Calculated properties

At the r2SCAN meta-GGA level, hexagonal Hf<sub>3</sub>Ti<sub>2</sub>Sb<sub>3</sub> (P6<sub>3</sub>/mcm) shows an electrons per atom (filled shells, Sb 5p) of 3.6 and a band centre from the Fermi level (filled shells, Sb 5p) of -4.36 eV.

At the r2SCAN meta-GGA level, hexagonal Ti<sub>3</sub>Ir<sub>2</sub>In<sub>3</sub> (P-62m) shows an electrons per atom (filled shells, Ti 3d) of 2.8, a band centre from the Fermi level (filled shells, Ti 3d) of -2.35 eV, an electrons per atom (filled shells, Ir 5d) of 8.0, a band centre from the Fermi level (filled shells, Ir 5d) of -3.48 eV, an electrons per atom (filled shells, In 5s) of 1.1 and a band centre from the Fermi level (filled shells, In 5s) of -6.45 eV.

According to r2SCAN meta-GGA, orthorhombic BaMgCdF<sub>6</sub> (Imma) has an electrons per atom (filled shells, Ba 5p) of 6.0, a band centre from the valence band top (filled shells, Ba 5p) of -8.65 eV, an electrons per atom (filled shells, Cd 4d) of 10, a band centre from the valence band top (filled shells, Cd 4d) of -4.85 eV, an electrons per atom (filled shells, F 2p) of 5.8 and a band centre from the valence band top (filled shells, F 2p) of -1.32 eV.

According to r2SCAN+rVV10, C₁₀H₁₀AuN₂O₂S₈ (#14) has an electrons per atom (filled shells, C 2p) of 2.5, a band centre from the Fermi level (filled shells, C 2p) of -6.17 eV, an electrons per atom (filled shells, O 2p) of 4.7, a band centre from the Fermi level (filled shells, O 2p) of -4.43 eV, an electrons per atom (filled shells, S 3p) of 4.1 and a band centre from the Fermi level (filled shells, S 3p) of -3.68 eV.

According to r2SCAN+rVV10, orthorhombic BaSr<sub>2</sub>Te<sub>3</sub> (Immm) has an electrons per atom (filled shells, Ba 5p) of 6.0, a band centre from the valence band top (filled shells, Ba 5p) of -12.55 eV, an electrons per atom (filled shells, Te 5s) of 1.8, a band centre from the valence band top (filled shells, Te 5s) of -9.56 eV, an electrons per atom (filled shells, Te 5p) of 5.4 and a band centre from the valence band top (filled shells, Te 5p) of -1.18 eV.

According to r2SCAN+rVV10, half-Heusler CePtBi has an electrons per atom (filled shells, Ce 5d) of 2.2, a band centre from the valence band top (filled shells, Ce 5d) of -2.78 eV, an electrons per atom (filled shells, Ce 4f) of 1.2, a band centre from the valence band top (filled shells, Ce 4f) of -0.37 eV, an electrons per atom (filled shells, Pt 5d) of 8.9 and a band centre from the valence band top (filled shells, Pt 5d) of -3.50 eV.

At the r2SCAN meta-GGA level, tetragonal ScIrAu<sub>2</sub> (P4/mmm) shows an electrons per atom (filled shells, Sc 3d) of 1.9, a band centre from the Fermi level (filled shells, Sc 3d) of -3.33 eV, an electrons per atom (filled shells, Ir 5d) of 8.3, a band centre from the Fermi level (filled shells, Ir 5d) of -2.46 eV, an electrons per atom (filled shells, Au 5d) of 9.6 and a band centre from the Fermi level (filled shells, Au 5d) of -5.33 eV.

According to r2SCAN meta-GGA, orthorhombic Sc<sub>5</sub>Si<sub>2</sub>S<sub>2</sub> (Cmce) has an electrons per atom (filled shells, Sc 3d) of 2.0, a band centre from the Fermi level (filled shells, Sc 3d) of -2.28 eV, an electrons per atom (filled shells, Si 3p) of 3.3, a band centre from the Fermi level (filled shells, Si 3p) of -2.94 eV, an electrons per atom (filled shells, S 3p) of 4.8 and a band centre from the Fermi level (filled shells, S 3p) of -5.29 eV.

At the r2SCAN+rVV10 level, triclinic C<sub>17</sub>H<sub>14</sub>BrNO<sub>4</sub> (P-1) shows an electrons per atom (filled shells, N 2p) of 3.6, a band centre from the valence band top (filled shells, N 2p) of -6.22 eV, an electrons per atom (filled shells, Br 4p) of 5.0 and a band centre from the valence band top (filled shells, Br 4p) of -2.68 eV.

At the r2SCAN+U level, ZnV3O(PO4)3 (P21) shows an electrons per atom (filled shells, Zn 3d) of 10, a band centre from the valence band top (filled shells, Zn 3d) of -7.13 eV, an electrons per atom (filled shells, V 3d) of 3.1, a band centre from the valence band top (filled shells, V 3d) of -2.49 eV, an electrons per atom (filled shells, P 3p) of 1.0 and a band centre from the valence band top (filled shells, P 3p) of -7.26 eV.

According to r2SCAN+rVV10, orthorhombic Sb<sub>3</sub>AsS<sub>6</sub> (Pmc2<sub>1</sub>) has an electrons per atom (filled shells, S 3p) of 4.5 and a band centre from the valence band top (filled shells, S 3p) of -2.70 eV.

According to r2SCAN meta-GGA, monoclinic BaAgIn (C2/m) has an electrons per atom (filled shells, In 5p) of 2.7 and a band centre from the Fermi level (filled shells, In 5p) of -1.74 eV.

According to r2SCAN meta-GGA, hexagonal La<sub>3</sub>RuTl (P6<sub>3</sub>/m) has an electrons per atom (filled shells, La 5d) of 2.1, a band centre from the Fermi level (filled shells, La 5d) of -1.65 eV, an electrons per atom (filled shells, La 4f) of 0.2, a band centre from the Fermi level (filled shells, La 4f) of -1.43 eV, an electrons per atom (filled shells, Ru 4d) of 7.3 and a band centre from the Fermi level (filled shells, Ru 4d) of -2.23 eV.

According to r2SCAN meta-GGA, rhombohedral Rb<sub>3</sub>(B<sub>12</sub>H<sub>12</sub>)At (R-3m) has an electrons per atom (filled shells, Rb 4p) of 6.0, a band centre from the valence band top (filled shells, Rb 4p) of -9.76 eV, an electrons per atom (filled shells, B 2p) of 2.4, a band centre from the valence band top (filled shells, B 2p) of -3.11 eV, an electrons per atom (filled shells, H 1s) of 1.0 and a band centre from the valence band top (filled shells, H 1s) of -3.33 eV.

According to r2SCAN+rVV10, monoclinic CuTeSe<sub>4</sub> (P2/c) has an electrons per atom (filled shells, Se 4p) of 4.3 and a band centre from the Fermi level (filled shells, Se 4p) of -3.43 eV.

At the r2SCAN meta-GGA level, orthorhombic Ti<sub>5</sub>Ru<sub>6</sub>Sb (Immm) shows an electrons per atom (filled shells, Ti 3d) of 2.7, a band centre from the Fermi level (filled shells, Ti 3d) of -3.13 eV, an electrons per atom (filled shells, Ru 4d) of 7.4, a band centre from the Fermi level (filled shells, Ru 4d) of -3.43 eV, an electrons per atom (filled shells, Sb 5s) of 1.4 and a band centre from the Fermi level (filled shells, Sb 5s) of -11.83 eV.

At the r2SCAN meta-GGA level, tetragonal SrMg<sub>9</sub>Ga<sub>2</sub> (I4<sub>1</sub>/amd) shows an electrons per atom (filled shells, Ga 4s) of 1.7, a band centre from the Fermi level (filled shells, Ga 4s) of -6.46 eV, an electrons per atom (filled shells, Ga 4p) of 3.8 and a band centre from the Fermi level (filled shells, Ga 4p) of -2.56 eV.

According to r2SCAN meta-GGA, cubic TaMnRuIr (F-43m) has an electrons per atom (filled shells, Ta 5d) of 3.8, a band centre from the Fermi level (filled shells, Ta 5d) of -3.66 eV, an electrons per atom (filled shells, Mn 3d) of 5.5, a band centre from the Fermi level (filled shells, Mn 3d) of -3.04 eV, an electrons per atom (filled shells, Ru 4d) of 7.4 and a band centre from the Fermi level (filled shells, Ru 4d) of -2.88 eV.

According to r2SCAN meta-GGA, tetragonal PtRhSnO<sub>6</sub> (P4<sub>2</sub>nm) has an electrons per atom (filled shells, Pt 5d) of 7.5, a band centre from the valence band top (filled shells, Pt 5d) of -4.27 eV, an electrons per atom (filled shells, Rh 4d) of 7.0, a band centre from the valence band top (filled shells, Rh 4d) of -3.27 eV, an electrons per atom (filled shells, Sn 5s) of 0.6 and a band centre from the valence band top (filled shells, Sn 5s) of -7.56 eV.

At the r2SCAN meta-GGA level, tetragonal Ag<sub>2</sub>CuGaSe<sub>4</sub> (I-4) shows an electrons per atom (filled shells, Ga 4p) of 1.7, an electrons per atom (filled shells, Se 4p) of 4.6 and a band centre from the Fermi level (filled shells, Se 4p) of -2.87 eV.

According to r2SCAN meta-GGA, SrZn2AlGe (I4mm) has an electrons per atom (filled shells, Zn 3d) of 10, a band centre from the Fermi level (filled shells, Zn 3d) of -7.58 eV, an electrons per atom (filled shells, Al 3p) of 3.1, a band centre from the Fermi level (filled shells, Al 3p) of -2.68 eV, an electrons per atom (filled shells, Ge 4s) of 1.6 and a band centre from the Fermi level (filled shells, Ge 4s) of -8.74 eV.

According to r2SCAN meta-GGA, tetragonal TaRu<sub>3</sub>Si<sub>2</sub> (P4/mmm) has an electrons per atom (filled shells, Ta 5d) of 3.8, a band centre from the Fermi level (filled shells, Ta 5d) of -2.70 eV, an electrons per atom (filled shells, Ru 4d) of 7.5, a band centre from the Fermi level (filled shells, Ru 4d) of -3.03 eV, an electrons per atom (filled shells, Si 3p) of 2.6 and a band centre from the Fermi level (filled shells, Si 3p) of -5.02 eV.

According to r2SCAN meta-GGA, cubic MnCoPdGa (F-43m) has an electrons per atom (filled shells, Mn 3d) of 5.6, a band centre from the Fermi level (filled shells, Mn 3d) of -2.60 eV, an electrons per atom (filled shells, Co 3d) of 7.9, a band centre from the Fermi level (filled shells, Co 3d) of -1.89 eV, an electrons per atom (filled shells, Pd 4d) of 9.3 and a band centre from the Fermi level (filled shells, Pd 4d) of -3.94 eV.

At the r2SCAN meta-GGA level, trigonal LaScPt<sub>2</sub>Si<sub>2</sub> (P-3m1) shows an electrons per atom (filled shells, Pt 5d) of 8.9, a band centre from the Fermi level (filled shells, Pt 5d) of -3.97 eV, an electrons per atom (filled shells, Si 3p) of 3.0 and a band centre from the Fermi level (filled shells, Si 3p) of -3.29 eV.